compound	symmetry	experiment	theory	computed band gap [eV]
NaC2O2	Immm	-	HSE06	3.6
tetragonal PtLaBN	P4/nmm, no. 129	band gap = 0 eV (a metal, no gap)	r2SCAN	0.0
trigonal MnPbTeO$_{6}$	P312, no. 149	-	HSE06	2.6
CuCr2VO6	R3	-	r2SCAN	0.1